DFT results

GGA-PBE gives K3PBr6 (Fm-3m) a calculated smallest direct gap of 2.546 eV.